{"compound": "β-Si₃N₄(0001) with NH₂ and NH coverages of 6.0 and 6.0 nm⁻²", "system": "band of the antisymmetric N-H stretch of weakly hydrogen-bonded NH2 bonded to Si (one mode per cell) at the reacting site after the step Ru(chd)(CO)3 → Ru(chd)(CO)2* + CO (chd = 1,3-cyclohexadiene), A_cell = 1.5 nm²", "method": "rev-vdW-DF2", "remark": "the product may have lower forms", "mean length of the stretching bonds [Å]": 1.019}
{"compound": "amorphous In-Ga oxide (In:Ga = 1:5)", "system": "Ga atom (with a share of the trapped electrons; neighbours O at 1.86, 1.89 and 1.90 Å; nearest metal In at 2.62 Å; 4.11 Å from the defect) at interstitial H (charge -1; as a hydroxyl; nearest metals Ga at 2.3 Å, Ga at 2.7 Å, Ga at 2.7 Å, Ga at 2.7 Å and In at 2.8 Å)", "method": "r²SCAN", "remark": "such values missed their lab check; a learned potential made the glass; metals trap two of the electrons, and in HSE06 such forms are almost never as stable as charge +1; includes a lasting rearrangement of the glass", "quadrupole coupling C_Q of ⁷¹Ga [MHz]": 13.2, "field-gradient asymmetry η": 0.82}
{"compound": "non-crystalline Ga-Zn oxide of metal composition Ga:Zn = 2:1", "system": "O atom (bonded to 2 Ga and 1 Zn; 2.79 Å from the defect) at an O vacancy (charge +2; the missing O was bonded to 2 Ga and 1 Zn; nearest metals Zn at 1.9 Å, Ga at 1.9 Å, Ga at 3.0 Å, Zn at 3.3 Å and Ga at 3.5 Å)", "method": "r²SCAN", "remark": "such values missed their lab check; a learned potential made the glass", "quadrupole coupling C_Q of ¹⁷O [MHz]": 5.11, "field-gradient asymmetry η": 0.25}
{"compound": "Ta-terminated (0001) face of θ-TaN", "system": "ordered monolayer of the amine C8H19N (R-NH2 → RNH2*, R = octyl), coverage 5.38 molecules nm⁻², 2 per surface cell", "method": "r2SCAN+rVV10 on rev-vdW-DF2 geometries", "remark": "not checked against measurements", "work function of the uncoated surface [eV]": 5.24}
{"compound": "non-crystalline In-Ga oxide of metal composition In:Ga = 1:2", "system": "O atom (bonded to 3 In and 1 Ga; 3.10 Å from the defect) at an O vacancy (charge +2; the missing O was bonded to 2 Ga; nearest metals Ga at 2.2 Å, Ga at 2.7 Å, Ga at 2.9 Å, In at 3.4 Å and In at 3.5 Å)", "method": "LAK on r2SCAN geometries", "remark": "such values missed their lab check; a learned potential made the glass", "quadrupole coupling C_Q of ¹⁷O [MHz]": -1.79}
{"compound": "tetragonal SiO₂", "space_group": "P4₂/mnm", "system": "rutile-type, [001] uniaxial tension, all other stress components relaxed", "method": "r²SCAN", "volume change (at 1% tensile strain) [%]": 0.4, "volume change (at 2.5% tensile strain) [%]": 1.0, "volume change (at 5% tensile strain) [%]": 2.1, "volume change (at 7.5% tensile strain) [%]": 3.2, "volume change (at 10% tensile strain) [%]": 4.4, "volume change (at 12.5% tensile strain) [%]": 5.6}
{"compound": "the aqueous oxidation of the Ge-H bond of GeH(SiH3)2-H (a cluster model of SiGe) by peracetic acid with HF", "system": "3 further explicit waters, etchant at 1 mol/L, its parts already together, one-step oxidation", "method": "PBE0-D3(BJ)/SMD//B3LYP-D4", "remark": "this method missed its lab check; the change with temperature is unreliable; B3LYP-D4 and ωB97M-V disagree, so the saddle may be misplaced; ωB97M-V's barriers for Ge and SiGe are far above those from measured etch rates", "log10 of the Eyring rate per bond in s⁻¹ (80 °C, 1 mol/L of preassociated etchant)": -2.9}
{"compound": "sinoite (Si₂N₂O)", "system": "vanadium-for-Si substitution, overall spin moment 0 μB when the defect charge is +1, 1 μB when it is 0", "method": "DD-r2SCAN", "remark": "such values missed their lab check", "vertical emission energy if radiative (electron capture at charge +1) [eV]": 4.99, "vertical photoionization energy (electron release from charge 0) [eV]": 6.93, "vertical emission energy if radiative (hole capture at charge 0) [eV]": 1.11, "vertical photoionization energy (hole release from charge +1) [eV]": 3.06}
{"compound": "rhombohedral (R3m) InGaZnO₄ in which 4% of the In is replaced by Ti ([Ti] = 4.9×10²⁰ cm⁻³)", "system": "crystalline, Ga and Zn in distinct layers, ordered neutral dopants, lattice constants fixed at pristine r2SCAN values, SOC neglected", "method": "LAK on r2SCAN geometries", "remark": "the same calculation in HSE06 missed its lab check", "Fermi level above the valence band edge [eV]": 2.693, "rise of the absorption edge [eV]": 0.717}
{"compound": "W substituting for Al at the Σ9 (221)[11̄0] symmetric tilt grain boundary in CsCl-type RuAl", "system": "0.80 nm² per solute atom", "method": "RPBE", "remark": "not checked against measurements", "segregation energy from a substitutional site in bulk RuAl (negative if bound) (most stable site) [eV]": 0.32}
{"compound": "cuprite Cu₂O", "system": "Ni interstitial migration, path: the lowest for long-range travel, charge +1", "method": "GGA-PBEsol", "remark": "a rival form or path lies close; the supercell may bias an open shell's anisotropy; not checked against measurements", "slope of the migration barrier with tensile biaxial strain in the (001) plane (minimum over orientations) [meV/%]": -13, "slope of the migration barrier with tensile biaxial strain in the (001) plane (maximum over orientations) [meV/%]": 29, "slope of the migration barrier with tensile strain under uniaxial stress along [110] (minimum over orientations) [meV/%]": -31, "slope of the migration barrier with tensile strain under uniaxial stress along [110] (maximum over orientations) [meV/%]": 27}
{"compound": "fivefold-coordinated site on GaF₃(011̄2)", "system": "reaction Ga(CO)* + CO(g) → Ga(CO)2* at a top Ga atom (originally bonded to 5 F), A = 2.01 nm² per surface cell", "method": "HSE06-D3(BJ)//r2SCAN+rVV10", "remark": "not checked against measurements; a state may be metastable", "reaction energy of the ligand's uptake [eV]": 1.53}
{"compound": "amorphous oxide with a metal composition of In:Ga:Zn = 3:1:2", "system": "In atom (neighbours O at 2.12, 2.12, 2.15 and 2.29 Å; H at 2.05 Å; nearest metal Zn at 3.21 Å; 2.05 Å from the defect) at an O vacancy with one H 2.2 Å away (charge 0; as H on metal; the missing O was bonded to 2 In and 1 Ga; the metals nearest to the vacant site are Ga at 1.7 Å, In at 2.0 Å, In at 2.4 Å, Ga at 3.4 Å and Zn at 3.5 Å)", "method": "r²SCAN", "remark": "a learned potential made the glass; this form is never the stable one in HSE06", "net s spin on the atom (in its PAW sphere) [electrons]": 0.008, "net p spin on the atom (in its PAW sphere) [electrons]": 0.013, "net d spin on the atom (in its PAW sphere) [electrons]": 0.007}
{"compound": "non-crystalline Ga-Zn oxide of metal composition Ga:Zn = 5:1", "system": "Ga atom (neighbours O at 1.95, 1.98, 2.07, 2.12 and 2.13 Å; H at 1.71 Å; nearest metal Ga at 2.69 Å; 1.71 Å from the defect) at an O vacancy holding two H (charge 0; as two H on metals; the missing O was bonded to 3 Ga; nearest metals Ga at 1.7 Å, Ga at 1.9 Å, Ga at 2.1 Å, Zn at 2.9 Å and Ga at 3.0 Å)", "method": "LAK on r2SCAN geometries", "remark": "such values missed their lab check; a learned potential made the glass", "quadrupole coupling C_Q of ⁷¹Ga [MHz]": 18.2, "field-gradient asymmetry η": 0.86}
{"compound": "SiH₂Cl₂* → SiHCl₂* + H* step on Co/Si-terminated CoSi(100) carrying 0.6 preadsorbed 1,4-diisopropyl-1,4-diazabutadiene (iPr-dad) ligands per nm²", "system": "1.56 nm² cell, iPr-dad: 1,4-diisopropyl-1,4-diazabutadiene", "method": "harmonic transition-state theory on optB88-vdW//rev-vdW-DF2", "remark": "the same calculation in rev-vdW-DF2 missed its lab check on clean surfaces' barriers; an adsorbed state may be short-lived", "log10 of the forward rate constant in s⁻¹ (200 °C)": 10.2, "log10 of the forward rate constant in s⁻¹ (300 °C)": 10.8, "log10 of the forward rate constant in s⁻¹ (400 °C)": 11.2}
{"compound": "amorphous In-Ga-Zn oxide (In:Ga:Zn = 10:1:1)", "system": "In atom (bonded to 6 O; to 5 O without the defect; 3.04 Å from the defect) at an O vacancy with one H 3.1 Å away (charge -1; as H on metal; the missing O was bonded to 4 In; the metals nearest to the vacant site are In at 1.7 Å, In at 1.9 Å, In at 2.2 Å, In at 3.1 Å and In at 3.7 Å)", "method": "HSE06 on r2SCAN geometries", "remark": "such values missed their lab check, which had only other elements; a learned potential made the glass; it may ionize in a larger cell; metals trap two of the electrons, and in HSE06 such forms are almost never as stable as charge +1", "quadrupole coupling C_Q of ¹¹⁵In [MHz]": -288}
{"compound": "bixbyite In₂O₃", "space_group": "Ia3̄", "system": "point defect Cd_{In}, In site with O coordination number 6 and average bond distance 2.19 Å, supercell moment 2 μB for charge +1, 1 μB for charge 0", "method": "DD-r2SCAN", "remark": "the same atoms are lower as another defect; the carrier moves to other atoms on the way, and a lower barrier may exist; the host also self-traps holes; such barriers missed their lab check, and real ones can be far lower", "classical capture barrier from the configuration-coordinate curves (hole capture at charge 0) [eV]": 0.03, "Marcus capture barrier (hole capture at charge 0) [eV]": 0.00}
{"compound": "non-crystalline In-Ga oxide of metal composition In:Ga = 3:1", "system": "O atom (neighbours In at 2.05 Å (which has 5 O), In at 2.06 Å (5 O), In at 2.10 Å (6 O)), defect-free quenched configuration #7, spectral broadening 1 eV, measured ZnO peak used as the energy calibration standard", "method": "LAK with a full core hole on r2SCAN geometries", "remark": "such values missed their lab check; a learned potential made the glass", "onset of the O K-edge absorption (where the cross-section reaches 0.25 Mb) [eV]": 531.17, "centroid of the O K-edge absorption (over 528 to 548 eV) [eV]": 538.38, "peak energy of the O K-edge absorption (1st of 3 peaks) [eV]": 533.0, "peak energy of the O K-edge absorption (2nd of 3 peaks) [eV]": 540.7, "peak energy of the O K-edge absorption (3rd of 3 peaks) [eV]": 545.3}
{"compound": "reaction of S(O)₂(OH)(OOH) with SiH₂(OH)(GeH₃) in water to give H₂SO₄ and SiH₂(OH)(OGeH₃)", "system": "undissociated solutes at 1 mol L⁻¹ in pure water, no explicit solvent molecules", "method": "LC-ωPBE-D3(BJ)/SMD//B3LYP-D4", "remark": "checked against only a few measurements", "Gibbs energy of reaction at 25 °C [kJ/mol]": -479.9}
{"compound": "wurtzite AlN", "space_group": "P6₃mc", "system": "Sc_{Al}-V_{Al} pair, net magnetization 2 μB (q = +1), 3 μB (q = 0), metastable geometry for q = 0", "method": "r²SCAN", "remark": "the spin is unsure; may be a broken-symmetry spin state; the pair isn't bound at some charges; such energies were too low in their lab check", "vertical emission energy if radiative (electron capture at charge +1) [eV]": 4.21, "vertical photoionization energy (hole release from charge +1) [eV]": 0.69}
{"compound": "[Cu(C₂H₄NO₂)(H₂O)₃]⁺ + e⁻ ⇌ [Cu(C₂H₄NO₂)(H₂O)] + 2 H₂O couple in water", "system": "ligand, in any protonation state: acetohydroxamate", "method": "ωB97M-V/SMD//B3LYP-D4 with 12 explicit outer waters", "remark": "the method's mean absolute error on like measurements is 0.19 V", "standard reduction potential vs SHE [V]": 0.00}
{"compound": "interstitial Ag in 42% H a-SiC:H", "system": "εF = Eg/2, referenced to the VBM", "method": "r2SCAN+rVV10 on r2SCAN geometries", "remark": "not checked against measurements; the glass is a bond-switching model; no lower charge was tried", "most stable charge state [e]": -1}
{"compound": "Ga vacancy near the interface of Al₂O₃ on In₀.₅Ga₀.₅As(001) with As surface termination", "system": "5.4 Å into the In0.5Ga0.5As from interface 1, the upper As-terminated (001) face of In0.5Ga0.5As against Al2O3, at a site bonded to 4 As, Fermi level at the VBM of In0.5Ga0.5As, against α-Ga", "method": "r²SCAN", "remark": "one site in one model; not converged with the cell's size; not checked against measurements", "formation energy (charge -1) [eV]": 3.21}
{"compound": "diffusion of the pair of substitutional Ta and a vacancy on Ti sites along the (011) twin boundary in C54 TiSi2", "system": "with a the shortest axis and c the longest", "method": "GGA-PBEsol", "remark": "not checked against measurements", "migration barrier (along [01-1]) [eV]": 4.23}